* Ni-Cu compound NiCu$_2$ (space group Cmcm, No. 63), using the TiCu$_2$ cell parameters: r2SCAN meta-GGA computed band gap 0.0 eV